Simulation summary

dissociation of adsorbed cyclo[C(CH)CCCHCH(O)] into cyclo[C(CH)CCCCH(O)]* and H* on Ir(100) / rev-vdW-DF2 / C-H distance in the transition state (breaking bond): 1.59 Å / magnitude of the transition state's imaginary frequency (rigid slab): 895 cm-1 / net Bader charge on the adsorbate in the transition state: -1.23 e / zero-point correction to the forward barrier: -0.16 eV
aluminum nitride (AlN), complex formed by a boron-for-aluminum substitution and a boron-for-aluminum substitution (BAl–BAl), charge -1, spin 1/2, about C1 symmetry, nucleus: Al with 4 N at 1.89 to 1.92 Å, 3.1 Å from the atom with the most spin / HSE06 (remark: this charge is never the stable one; the isotropic part lacks core polarization) / principal ²⁷Al hyperfine value (smallest in size): 22.7 MHz / principal ²⁷Al hyperfine value (middle in size): 23.3 MHz / principal ²⁷Al hyperfine value (largest in size): 27.8 MHz
a-InGaZnO4 (6.9 OH/nm²), O atom (in C2H7GaNO; bonded to H and Ga; accepting an H bond from O) of the adsorbed product of the step O-Ga(NMe2)2* + H2O → O-Ga(NMe2)(OH)* + HNMe2 (earlier: Ga(NMe2)3 monomer binds at O-H and loses NMe2 as HNMe2), at a coverage of 0.86/nm² / r2SCAN ΔSCF on r2SCAN+rVV10 geometries (remark: not checked against measurements; one small patch, and a learned potential made the glass; the surface is metastable, as it has a lower form; the product may have lower forms) / core-level O 1s binding-energy shift (relative to O bonded to 2 H in gaseous H2O): -3.07 eV / initial-state part of the O 1s shift (relative to O bonded to 2 H in gaseous H2O): -0.16 eV / final-state (screening) part of the O 1s shift (relative to O bonded to 2 H in gaseous H2O): -2.91 eV
clean Si(111)-2×2 with adatoms, band of the Si-H stretch of SiH bonded to three Si (one mode per cell) at the reacting site after the step SiH2Cl2(g) → SiHCl2* + H* (at an adatom and the nearest rest atom (bare Si and bare Si)), 1.5 nm² cell / r2SCAN+rVV10 (remark: not checked against measurements; the product may have lower forms) / infrared intensity (per cell, field normal to the surface): 5.3 km/mol
gallium antimonide (GaSb), boron-for-antimony substitution (BSb), defect charge of -2 / PBEsol (partly with r2SCAN force constants) + T-matrix (remark: not checked against measurements; the defect's scattering is probably a little low; a charged defect's resonance can depend on the cell's size; the host's gap nearly or wholly closes in this functional) / lowest resonant phonon-scattering frequency (sharp or broad, from the scattering phase shifts): 2.5 THz
amorphous Si3N4 surface bearing 4.3 F nm⁻² and 4.3 NH nm⁻², Cl atom (bonded to B; one of 3 alike) of intact adsorbed BCl3, at a coverage of 0.86/nm² / r2SCAN ΔSCF on r2SCAN+rVV10 geometries (remark: its lab check passed, but had no case like this; one small patch, and a learned potential made the glass; the surface is metastable, as it has a lower form) / core-level Cl 2p3/2 binding energy (from the vacuum level of the adsorbate-free surface, calibrated to one measured line): 203.62 eV
gaseous W(N2), name: (dinitrogen)tungsten / binary-encounter-Bethe (BEB) theory on G0W0 levels//ωB97X-D3(BJ) (remark: not checked against measurements; a ground state's spin is unsure) / peak total electron-impact ionization cross section: 10.7 Å² / electron energy at the peak of the ionization cross section: 60 eV
SiGe (F-43m) at a substitutional V doping level of 7.3×10²⁰ cm⁻³ (Si-site dopant fraction x = 3.12%), ordered alloy, neutral dopants in a periodic supercell, undoped r2SCAN lattice parameters, without SOC / HSE06 on r2SCAN geometries (remark: not checked against measurements) / Fermi level below the valence band edge (undoped host with as many holes in rigid bands): 0.291 eV / density of states at the Fermi level (undoped host with as many holes in rigid bands): 4e+21 per eV per cm³
gaseous Ti(NH2)2(NMe2), name: diamido(dimethylamido)titanium / G0W0@ωB97X-D3(BJ)//ωB97X-D3(BJ) (remark: not checked against measurements) / binding energy of occupied level 7 (counted from the highest, with levels of like energy grouped): 13.1 eV / binding energy of occupied level 8 (counted from the highest, with levels of like energy grouped): 13.8 eV / binding energy of occupied level 9 (counted from the highest, with levels of like energy grouped): 15.0 eV / binding energy of occupied level 10 (counted from the highest, with levels of like energy grouped): 15.4 eV / binding energy of occupied level 11 (counted from the highest, with levels of like energy grouped): 15.7 eV / binding energy of occupied level 12 (counted from the highest, with levels of like energy grouped): 15.9 eV
single Se atom on a pristine freestanding 1H-MoS2 monolayer / HSE06-D3(BJ) on r2SCAN+rVV10 geometries (remark: barely checked against measurements) / binding energy (at its deepest site, against the free atom, positive if bound): 1.61 eV
α-AlF3(01-12) at the hexacoordinated surface site, reaction Al* + 3 F* + 2 HCl(g) → Al vacancy + AlFCl2(g) + 2 HF(g) at a top Al atom (originally bonded to 6 F), surface area of 1.92 nm² per cell / HSE06-D3(BJ)//r2SCAN+rVV10 (remark: r2SCAN+rVV10 missed its lab check on which materials etch) / overall reaction energy per atom removed: 5.61 eV
reaction H2* → 2 H* on Si-terminated C54-TiSi2(111) precovered with 10.3 Cl per nm², in-plane cell area 1.36 nm² / r2SCAN+rVV10//rev-vdW-DF2 (remark: the same calculation in rev-vdW-DF2 missed its lab check on clean surfaces' barriers; the surface itself rearranges; the layer rearranges into a lower form than its reference; an adsorbed state may be short-lived; the layer has a lower arrangement that the search missed; the barrier may be far too high, as the path may not begin at the reactant's lowest pose; counts from the reactant's rearranged layer; the top may be too high, as its layer is in a higher form than the reactant's; may include a further rebuilding of the surface) / activation barrier from the adsorbed reactant: 0.42 eV
reaction Co(iPr-amd)2* → Co(CH3CH(CH3)NC(CH2)NCH(CH3)CH3)(iPr-amd)* + H* on Si-terminated CoSi2(111) precovered with 6.1 H per nm², 1.49 nm² cell, iPr-amd: N,N'-diisopropylacetamidinate / rev-vdW-DF2 (remark: this method missed its lab check on clean surfaces' barriers; the clean surface was searched harder than the layer) / energy of the transition state less that on the clean surface, both relative to the gas: 0.68 eV
amorphous In-Ga-Zn oxide (In:Ga:Zn = 3:1:1), In atom (bonded to 5 O at 2.04 to 2.21 Å), defect-free, quenched sample 6 / HSE06 on r2SCAN geometries (remark: such values missed their lab check, which had only other elements; a learned potential made the glass) / quadrupole coupling C_Q of ¹¹⁵In: 162 MHz
magnesium oxide (MgO), mercury-for-magnesium substitution (HgMg), charge +1, spin 1/2, about D4h symmetry, nucleus: Mg with 6 O at 2.06 to 2.14 Å, 3.03 Å from the atom with the most spin, mean of 4 alike / PBEsol on HSE06 geometries (remark: the isotropic part lacks core polarization) / isotropic ²⁵Mg hyperfine coupling a: 0.94 MHz / axial ²⁵Mg hyperfine coupling b (A∥ = a + 2b): 0.08 MHz
zinc-blende GaAs in F-43m, Ga on As's site next to a vacancy of As, charge +2, spin 1/2, about Cs symmetry, nucleus: Ga with 4 Ga at 2.35 to 2.46 Å, part of the defect and with the most spin / PBEsol on HSE06 geometries (remark: probably depends on the cell's size; the isotropic part lacks core polarization) / isotropic ⁶⁹Ga hyperfine coupling a: -20.1 MHz / axial ⁶⁹Ga hyperfine coupling b (A∥ = a + 2b): 56.9 MHz
cristobalite-like GeSe2 in I-42d, tetragonal, molybdenum-for-germanium substitution (MoGe), each chemical potential set to the energy per atom of the pure element / HSE06 (remark: a hybrid suits this metal reservoir poorly; not checked against measurements) / formation energy with Fermi level at valence band top (charge +1): 0.04 eV
niobium boride (NbB2) in P6/mmm, hexagonal, iridium at an interstitial site (Ir_i) / RPBE on r2SCAN geometries (remark: not checked against measurements; it pushes an atom of B off its site) / solution energy (against bulk Ir): 6.20 eV
Al-site P in the Σ5 (210)/[001] symmetric tilt GB of NiAl with the CsCl structure, with 5.45 solute atoms per square nanometre / PBEsol + Landauer transport (remark: the same calculation in r2SCAN missed its lab check on pure metals' clean boundaries; may not be converged) / specific resistance added to the clean boundary's: 0.144 fΩ m² / specific resistance: 0.927 fΩ m² / mean electron reflection probability: 48.7 % / Landauer conductance per area: 0.5247 ×10¹⁵ S/m²
(001)-oriented Si0.5Ge0.5 (2×1 surface, H-capped apart from the active site), band of the antisymmetric Ge-H stretch of GeH3 bonded to Si (4 modes per cell) at the reacting site after the step Ge2H6(g) → GeH3* + GeH3* (at the two atoms of one dimer (bare Si and bare Si)), in-plane cell area of 2.5 nm² / r2SCAN+rVV10 (remark: not checked against measurements; the product may have lower forms) / infrared intensity (per cell, field normal to the surface): 26 km/mol
ZnTe (F-43m) at a substitutional Cl doping level of 5.6×10²⁰ cm⁻³ (Te-site dopant fraction x = 3.12%), non-SOC calculation, ordered array of charge-neutral dopants, undoped r2SCAN+rVV10 cell parameters / TASK on r2SCAN geometries (remark: not checked against measurements) / theoretical band gap of the undoped host: 2.639 eV
Cl-for-O substitution in amorphous In-Zn oxide with 2 In to every 1 Zn, at an O position whose bonds to In were 2.10, 2.18, 2.26 and 2.26 Å long before the defect was created / r2SCAN (remark: a learned potential made the glass; not checked against measurements; one site in one model) / Fermi level, counted upwards from the conduction band minimum, at which the ion takes two electrons and parts into a neutral O vacancy and a distant ion (charge +1): 0.92 eV
O diffusion along the Σ3 (112)[1-10] symmetric tilt grain boundary in bcc Ta / r2SCAN (remark: this method missed its lab check) / activation energy including any defect formation (along [1-10]): 1.49 eV / activation energy including any defect formation (along [11-1]): 1.46 eV / activation energy in the easiest direction minus the bulk's: 0.39 eV / activation energy in the easiest direction minus the bulk's, plus the segregation energy: 0.07 eV
reaction Ru(PhEt)(chd)* → Ru(chd)* + PhEt* on Ru(10-11), PhEt: ethylbenzene, chd: 1,3-cyclohexadiene / harmonic transition-state theory on optB88-vdW//rev-vdW-DF2 (remark: the same calculation in rev-vdW-DF2 missed its lab check on barriers; an adsorbate's ring lies on the surface, and has nearly left its metal; the path may rise further; only an estimate, as no saddle converged) / log10 of the backward rate constant in s⁻¹ (300 °C, per site at unit coverages): -20.3
(100) germanium substrate, originally bare with buckled dimers in a p(2×2) pattern, that has taken up 3.1 × 10¹⁴ HF/cm², recoil ejection of GeF from the surface, single trajectory, recoil energy 6.811 eV, whole GeF group kicked along the outward surface normal, 3 Ge–Ge bonds to the surface, group's Ge atom 1.66 Å below the topmost atom, 1.28 nm² cell, 0 K / r2SCAN molecular dynamics / force pulling the GeF back (at 14.8 fs): 2.81 eV/Å / force pulling the GeF back (at 29.8 fs): 3.38 eV/Å / force pulling the GeF back (at 46.3 fs): 1.67 eV/Å / force pulling the GeF back (at 67.3 fs): 1.02 eV/Å / force pulling the GeF back (at 89.8 fs): 1.01 eV/Å / force pulling the GeF back (at 115.3 fs): 0.92 eV/Å
As vacancy close to the In0.5Ga0.5As(110)/Al2O3 interface, 3.1 Å into the In0.5Ga0.5As from interface 1, the upper (110) face of In0.5Ga0.5As against Al2O3, site bonded to 2 Ga + 2 In / TASK (remark: one site in one model; shallow levels aren't counted; includes a wider rearrangement of the stack) / stable charge with the Fermi level at the VBM of In0.5Ga0.5As: 1 e / stable charge with the Fermi level at the CBM of In0.5Ga0.5As: -1 e
amorphous In-Ga-Zn oxide (In:Ga:Zn = 10:1:1), O atom (bonded to 4 In at 2.13 to 2.30 Å), defect-free, quenched sample 5 / HSE06 on r2SCAN geometries (remark: such values missed their lab check; a learned potential made the glass) / quadrupole coupling C_Q of ¹⁷O: -2.38 MHz
zinc oxide (ZnO), complex formed by a silver-for-zinc substitution and a nitrogen-for-oxygen substitution (AgZn–NO), charge +2, spin 1, about Cs symmetry, nucleus: O with 4 Zn at 1.91 to 2.06 Å, 4.68 Å from the atom with the most spin / r2SCAN on HSE06 geometries (remark: in a test radical the isotropic part was over 25% off the all-electron value) / isotropic ¹⁷O hyperfine coupling a: 3.05 MHz / axial ¹⁷O hyperfine coupling b (A∥ = a + 2b): 0.82 MHz
the reaction WOF4(g) + 2/3 CH3CH2OH(g) → W(s) + 1/3 CO2(g) + CO(g) + 4 HF(g) / optB88-vdW//rev-vdW-DF2 (remark: this method missed its lab check, putting depositions too far uphill) / electronic reaction energy: 4.67 eV / reaction free energy with each gas at 1 bar (200 °C): 2.07 eV / reaction free energy with each gas at 1 bar (300 °C): 1.57 eV / reaction free energy with each gas at 1 bar (400 °C): 1.07 eV
a-In–Ga–Zn–O with cation ratio In:Ga:Zn = 1:3:6, Zn atom (neighbours O at 1.90, 1.96, 2.03 and 2.06 Å; nearest metal Ga at 2.75 Å; 2.36 Å from the defect) at interstitial H (charge +1; as a hydroxyl; nearest metals Zn at 2.4 Å, Zn at 2.4 Å, Zn at 2.6 Å, Ga at 2.8 Å and Zn at 2.8 Å) / HSE06 on r2SCAN geometries (remark: such values missed their lab check; a learned potential made the glass; includes a lasting rearrangement of the glass; the sign means little, as η is near 1) / quadrupole coupling C_Q of ⁶⁷Zn: 23.8 MHz / field-gradient asymmetry η: 0.97
molybdenum sulfide (MoS2), Mo PKA, 2H polytype, 6 S bonds, 150-atom cell, 0 K, lattice relaxed with r2SCAN+rVV10, recoil direction [-1 0.52 0.48 0.11], 36° from a bond, straight path passing 0.9 Å from the Mo atom 3.0 Å ahead / r2SCAN molecular dynamics (remark: not checked against measurements; from the kinematics of one head-on collision with a free atom) / minimum Xe ion energy to give the threshold recoil (for any lasting damage): 31.9 eV / minimum electron energy to give the threshold recoil (for any lasting damage): 774 keV
TaP in I41md, free-standing 1.14 nm thick (001) film, 8 atomic layers, unlike faces with the top one Ta-terminated, with 9 Cl atoms/nm² adsorbed in an ordered layer on the top face / PBEsol on rescaled r2SCAN geometries (remark: this method missed its lab check on elements' work functions) / work function (mean of the top and bottom faces): 5.20 eV